Computed values

Crystal	Symmetry	Functional	Reflectance (450 nm) [%]	Reflectance (550 nm) [%]	Reflectance (633 nm) [%]	Reflectance (650 nm) [%]
K3Mn2O8	R-3m	r2SCAN+U	15	24	19	18
Y₃Ni₅Si	Imma, orthorhombic	DFT (r2SCAN)	48	52	56	56
VCrIrPt	Pmmm, orthorhombic	DFT (r2SCAN)	65	60	60	60
Y2VNi9	P4/mmm	DFT (r2SCAN)	61	62	59	58